Calculated properties

According to r2SCAN+rVV10, chlorotrifluoromethane (Cmc21, orthorhombic) has a modulus of elasticity in shear of 4.7 GPa, a Young's modulus E of 12.0 GPa, a Poisson's ratio ν of 0.28, a density ρ of 2.28 g/cc, a bulk modulus −V(∂P/∂V) of 9.0 GPa and an A^U of 2.3.
At the r2SCAN level, Mg2Zr2NiPtZn2 (P-4m2, tetragonal) shows a modulus of elasticity in shear of 48.4 GPa, a Young's modulus E of 128 GPa, a Poisson's ratio ν of 0.32, a density ρ of 7.69 g/cc, a bulk modulus −V(∂P/∂V) of 118 GPa and an A^U of 0.78.
According to r2SCAN, Ba4CrPa3O12 (Im-3m, cubic) has a modulus of elasticity in shear of 65.2 GPa, a Young's modulus E of 168 GPa, a Poisson's ratio ν of 0.29, a density ρ of 7.51 g/cc, a bulk modulus −V(∂P/∂V) of 133 GPa and an A^U of 0.23.
According to r2SCAN, Ag3Au3In (P63/m) has a modulus of elasticity in shear of 27.0 GPa, a Young's modulus E of 75.2 GPa, a Poisson's ratio ν of 0.39, a density ρ of 13.6 g/cc, a bulk modulus −V(∂P/∂V) of 117 GPa and an A^U of 0.36.
According to r2SCAN+rVV10, TlInI2 (Amm2) has a modulus of elasticity in shear of 9.2 GPa, a Young's modulus E of 23.8 GPa, a Poisson's ratio ν of 0.29, a density ρ of 6.38 g/cc, a bulk modulus −V(∂P/∂V) of 18.8 GPa and an A^U of 2.0.
According to r2SCAN+rVV10, Fr2Te (Fm-3m, cubic) has a modulus of elasticity in shear of 3.5 GPa, a Young's modulus E of 9.6 GPa, a Poisson's ratio ν of 0.36, a density ρ of 5.23 g/cc, a bulk modulus −V(∂P/∂V) of 11.7 GPa and an A^U of 0.05.
At the r2SCAN level, LuBiO3 (R-3) shows a modulus of elasticity in shear of 45.6 GPa, a Young's modulus E of 118 GPa, a Poisson's ratio ν of 0.29, a density ρ of 9.64 g/cc, a bulk modulus −V(∂P/∂V) of 86.1 GPa and an A^U of 0.74.
According to r2SCAN, Ba4Bi3ZnO12 (Im-3m) has a modulus of elasticity in shear of 69.8 GPa, a Young's modulus E of 176 GPa, a Poisson's ratio ν of 0.26, a density ρ of 7.76 g/cc, a bulk modulus −V(∂P/∂V) of 122 GPa and an A^U of 0.00.
At the r2SCAN+rVV10 level, (H3O)AsF6 (P-1, triclinic) shows a modulus of elasticity in shear of 14.3 GPa, a Young's modulus E of 34.6 GPa, a Poisson's ratio ν of 0.21, a density ρ of 3.25 g/cc, a bulk modulus −V(∂P/∂V) of 18.4 GPa and an A^U of 1.4.
At the r2SCAN+rVV10 level, SrLa2Te3 (Immm) shows a modulus of elasticity in shear of 26.6 GPa, a Young's modulus E of 68.2 GPa, a Poisson's ratio ν of 0.28, a density ρ of 6.00 g/cc, a bulk modulus −V(∂P/∂V) of 52.0 GPa and an A^U of 3.0.
At the r2SCAN level, TlSnF7 (P21/c, monoclinic) shows a modulus of elasticity in shear of 32.2 GPa, a Young's modulus E of 79.7 GPa, a Poisson's ratio ν of 0.24, a density ρ of 6.01 g/cc, a bulk modulus −V(∂P/∂V) of 47.2 GPa and an A^U of 1.6.
According to r2SCAN, TaMn2 Laves phase has a modulus of elasticity in shear of 115 GPa, a Young's modulus E of 261 GPa, a Poisson's ratio ν of 0.13, a density ρ of 11.3 g/cc, a bulk modulus −V(∂P/∂V) of 118 GPa and an A^U of 0.05.